First-principles data

At the HSE06 level, Zn_Pd in VPdNi₄ (F-43m) (substituted fraction x = 1/4) shows a DOS within ~0.4 eV of E_F of 0.600 states/eV per atom.
According to r²SCAN, Rh substituting for Nb in C15 NbCo2 (Fd-3m) (1 in 8) (remark: doubtful: the cells may be in different spin or electronic states, so their differences needn't come from the stated change) has a DOS within ~0.4 eV of E_F of 1.087 states/eV per atom and a M_tot per cell of 27.84 μB.
At the r²SCAN level, V_Rh⁰ (site 1 of 3) in Sr₂Rh₄InAs₃ (P-4m2) (30-atom supercell) shows a DOS within ~0.4 eV of E_F of 0.536 states/eV per atom.
According to r²SCAN+D3(BJ), Ti₃Sn₆S₆P₂Se₁₀ (P1) (two dopants in close proximity) has a DOS within ~0.4 eV of E_F of 0.437 states/eV per atom.
At the r²SCAN level, Y₃GaSi₃ (Imm2) shows a DOS within ~0.4 eV of E_F of 0.423 states/eV per atom.
According to PBEsol, Sn_Fe in L12 Fe₃Ge (Sn doping level: 4.17%) has a DOS within ~0.4 eV of E_F of 1.033 states/eV per atom, a spin polarization near the Fermi level of -50.09 %, a M_tot per cell of 44.47 μB and a largest on-site spin moment of 2.266 μB.
At the HSE06 level, Y5S6 (C2/m) shows a DOS within ~0.4 eV of E_F of 0.313 states/eV per atom.
According to AM05, S substituting for C in Ti2C (Fd-3m) (25% S) has a DOS within ~0.4 eV of E_F of 0.805 states/eV per atom.
At the PBEsol level, Hg_Au in Mg₅AuZn₂ (I4/mcm) (Hg doping level: 25%) shows a DOS within ~0.4 eV of E_F of 0.327 states/eV per atom.
According to mBEEF, Bi_Sn in Sc₅Sn₃ (P6₃/mcm) (substituted fraction x = 1/12) has a DOS within ~0.4 eV of E_F of 0.697 states/eV per atom.
According to optB88-vdW, V_Cu⁰ (site 6 of 8) in RuCu₈Al₃ (P3m1) (36-atom supercell) has a DOS within ~0.4 eV of E_F of 0.377 states/eV per atom.
At the vdW-DF3-opt1 level, Pt substituting for Ag in PdAu4Ag4 (I4/mmm) (1 in 12) shows a DOS within ~0.4 eV of E_F of 0.305 states/eV per atom.
According to PBEsol, Cd_Mg in MgLaPt (P4/nmm) (substituted fraction x = 1/8) has a DOS within ~0.4 eV of E_F of 0.643 states/eV per atom.
According to PBEsol, Si_Sn⁰ in BaPdSnSi₂ (I4mm) (25-atom supercell) has a DOS within ~0.4 eV of E_F of 0.346 states/eV per atom.
At the r²SCAN+rVV10 level, Ca_Sr in SrCuCrAs₂ (I-4m2) (substituted fraction x = 1/5) shows a DOS within ~0.4 eV of E_F of 0.381 states/eV per atom, a spin polarization near the Fermi level of 89.64 %, a M_tot per cell of 15 μB and a largest on-site spin moment of 3.244 μB.
At the HSE03 level, Pt₇Ni₅ (P2/m) shows a DOS within ~0.4 eV of E_F of 0.474 states/eV per atom, a spin polarization near the Fermi level of -18.83 % and a largest on-site spin moment of 1.301 μB.